Calculated properties

When ZrMo₂O₇ (P2₁/c, no. 14) is calculated with r2SCAN+rVV10, the average volume per atom is 12 Å³ per atom.
We ran HSEsol on PdTiO4 (Cmmm) and found that its net magnetic moment μ is 0.0 μB/atom.
When Nb₆BeSn (Pm-3, no. 200) is calculated with r²SCAN, the net magnetic moment μ is 0.0 μB/atom.
When TiIrF₅ (C2/m, no. 12) is calculated with r2SCAN+U (remark: the magnetic order is undecided), the maximum local moment m_max is 0.40 Bohr magnetons, the saturation magnetization is 0.06 T and the energy of the lowest non-ferromagnetic order relative to the ferromagnetic state is 0.0 meV per magnetic atom.